adsorbate-free rutile-type TiO2(110), etch step PF3(g) → F (on 1 Ti) + PF2 (on 1 O and 1 Ti) (PF3 breaking its P-F bond), 1.15 nm² cell
functional: r2SCAN+rVV10
remark: sensitive to the slab's thickness
transition-state Bader charge of the reacting Ti atom: 2.40 e
transition-state Bader charge of the reacting O atom: -1.21 e
transition-state Bader charge of the reacting P atom: 2.29 e
transition-state Bader charge of the reacting F atom: -0.70 e